CuScSrTe3 in Cmcm was studied in HSE06, where its calculated bandgap equals 0.98 eV.